Calculated properties

Calculations on the etch step (*CH2)2(*O)SiF + HF(g) → (*CH2)2SiF2 + *OH (HF breaking the Si-O back bond; CH2 in place of two of the site's O neighbours) on α-cristobalite SiO2(101) at a single-silanol coverage of 4.9 groups/nm² (1.63 nm² surface cell) with r2SCAN+rVV10 (remark: not checked against measurements) yield an energy change on adsorption of the intact reactant (negative if bound) of -0.70 eV and a product energy relative to the separated reactants of -0.18 eV.
With RPBE//r2SCAN+rVV10, we obtain for the etch step CH2F2(g) → CH2F (on 1 Si) + F (on 1 Si) (CH2F2 breaking its C-F bond) on clean silicon (100) surface with buckled dimers in a p(2×2) arrangement (1.18 nm² surface cell) (remark: not checked against measurements) an energy change on adsorption of the intact reactant (negative if bound) of 0.21 eV, a product energy relative to the separated reactants of -2.46 eV and a reaction energy from separated reactants to product at the most favorable site found of -2.42 eV.
Calculations on the reaction BH3(g) + H* → BH2* + H2(g) (exchange with a surface group; the two bonds swap partners) at a surface Si atom on H-covered Si0.5Ge0.5(001) 2×1 surface, epitaxially strained by −2.0% to match Si (2.36 nm² surface cell) with HSE06-D3(BJ)//r2SCAN+rVV10 (remark: not checked against measurements; one random arrangement of the alloy) yield an energy of adsorption before reaction, with negative values for bound states of -0.89 eV.
Calculations on the reaction SiH4(g) + H* → SiH3* + H2(g) (exchange with a surface group; the molecule's Si atom gives one of its own H atoms to the leaving group, and takes the surface's) at a surface Ge atom on Ge(111) surface covered with adsorbed hydrogen (1.25 nm² surface cell) with rev-vdW-DF2//r2SCAN+rVV10 (remark: not checked against measurements) yield an energy of adsorption before reaction, with negative values for bound states of -0.14 eV, a reaction energy ΔE, separated reactants → separated products of -0.33 eV, an energy of reaction from isolated reactants to adsorbed products, before any product desorbs of -0.37 eV and a desorption energy E_des (gaseous product) of 0.04 eV.